Calculated properties

According to PBE, TiSi in Cmmm (started as Cmmm) (remark: doubtful: it includes the strain energy of another functional's geometry) has a relative energy vs. the Pnma polymorph of 245.0 meV per atom.
According to r2SCAN, Mg<sub>2</sub>SiO<sub>4</sub> in No. 164 (initial space group P-3m1) has a relative energy vs. the Pnma polymorph of 65.66 meV per atom.
According to revPBE, delta-HAlO<sub>2</sub> in No. 31 (remark: doubtful: it includes the strain energy of another functional's geometry) has a relative energy vs. the Pnma polymorph of 34.34 meV per atom.
According to PBEsol, β-PbF<sub>2</sub> (initial structure: Aea2 (No. 41)) has a relative energy vs. the Pnma polymorph of -13.63 meV per atom.
At the GFN1-xTB (tight binding) level, NiSi in No. 194 shows a relative energy vs. the Pnma polymorph of 76.35 meV per atom.
At the PBEsol level, SrZrO<sub>3</sub> in No. 127 shows a relative energy vs. the Pnma polymorph of 18.72 meV per atom.
According to SevenNet-0+D3(BJ) (machine-learned potential), MnO<sub>2</sub> in No. 58 (remark: not the ground state; doubtful) has a relative energy vs. the Pnma polymorph of -9.32 meV per atom.
According to SevenNet-0 (machine-learned potential), ZrO<sub>2</sub> in No. 12 has a relative energy vs. the Pnma polymorph of -106.8 meV per atom.
According to PET-OMat-S (machine-learned potential), LiFePO<sub>4</sub> in No. 82 has a relative energy vs. the Pnma polymorph of 64.23 meV per atom.
At the r2SCAN level, CaCo<sub>2</sub>O<sub>4</sub> in No. 63 shows a relative energy vs. the Pnma polymorph of 118.9 meV per atom.
At the LDA level, cubic BaSi<sub>2</sub> (remark: doubtful: it includes the strain energy of another functional's geometry) shows a relative energy vs. the Pnma polymorph of -40.14 meV per atom.
According to PBEsol, cubic perovskite KTaO<sub>3</sub> (initial space group R3c) has a relative energy vs. the Pnma polymorph of -255.9 meV per atom.
At the LDA level, BiF3 in P63/mmc (remark: doubtful: it includes the strain energy of another functional's geometry) shows a relative energy vs. the Pnma polymorph of 30.58 meV per atom.
At the rSCAN level, NbPO5 in P4/nmm (started as P4/nmm) (remark: doubtful: it includes the strain energy of another functional's geometry) shows a relative energy vs. the Pnma polymorph of 3.58 meV per atom.
According to PBEsol, Ni2In-type CaH2 in P63/mmc has a relative energy vs. the Pnma polymorph of 43.15 meV per atom.
At the PET-OMat-S (machine-learned potential) level, cubic SrRuO<sub>3</sub> in No. 221 shows a relative energy vs. the Pnma polymorph of 40.56 meV per atom.